Computed values

Crystal & Symmetry & Theory & DOS at the Fermi level [per eV per atom] \\
\hline
Pb2MgCa & Fm-3m & DFT-r2SCAN & 0.383 \\